DFT results

r2SCAN on HSE06 geometries gives Hf on Al's site next to La on Al's site in alpha-Al2O3 (R-3c) (charge 0, spin 1/2, about C3 symmetry, nucleus: O with 2 Al at 1.83 to 1.84 Å, 1 Hf at 2.11 Å and 1 La at 2.48 Å, 2.11 Å from the atom with the most spin, mean of 3 alike) (remark: in a test radical the isotropic part was over 25% off the all-electron value) an isotropic hyperfine parameter a for ¹⁷O of -5.73 MHz and an axial component of the ¹⁷O hyperfine tensor, (A∥ − A_iso)/2 of -3.76 MHz.

PBEsol on HSE06 geometries gives the (Y_Hf–C_O) defect complex in o-hafnia (Pca21, #29) (charge 0, spin 1/2, on the O site with 4 Hf at a mean 2.18 Å, about C1 symmetry, nucleus: O with 1 C at 1.44 Å and 4 Hf at 2.16 to 2.74 Å, 1.44 Å from the atom with the most spin) (remark: the electron may be partly the host's own) an isotropic hyperfine parameter a for ¹⁷O of -4.27 MHz, an axial component of the ¹⁷O hyperfine tensor, (A∥ − A_iso)/2 of -17.8 MHz, a ¹⁷O NQCC of -7.22 MHz and a net unpaired spin inside the atomic Voronoi polyhedron of 0.107 electrons.

PBEsol on HSE06 geometries predicts that the (Sc_Zr–Sc_Zr) defect complex in monoclinic zirconium dioxide (P21/c, #14) (charge -1, spin 1/2, about C1 symmetry, nucleus: O with 2 Zr at 2.02 to 2.13 Å and 1 Sc at 2.06 Å, 2.79 Å from the atom with the most spin) (remark: this charge is never the stable one) has an isotropic hyperfine parameter a for ¹⁷O of -4.49 MHz, an axial component of the ¹⁷O hyperfine tensor, (A∥ − A_iso)/2 of -8.65 MHz, a ¹⁷O NQCC of 0.85 MHz and a net unpaired spin inside the atomic Voronoi polyhedron of 0.056 electrons.

r2SCAN on HSE06 geometries predicts that the (Si_Hf–Al_Hf) defect complex in HfZrO4 (HZO) (Pc, #7) (polar orthorhombic phase, Hf and Zr in alternate (001) planes, charge 0, spin 1/2, about C1 symmetry, nucleus: O with 2 Hf at 2.04 to 2.13 Å and 1 Zr at 2.15 Å, 4.85 Å from the atom with the most spin) (remark: a lower, rearranged state exists; in a test radical the isotropic part was over 25% off the all-electron value) has an isotropic hyperfine parameter a for ¹⁷O of -5.17 MHz and an axial component of the ¹⁷O hyperfine tensor, (A∥ − A_iso)/2 of -3.88 MHz.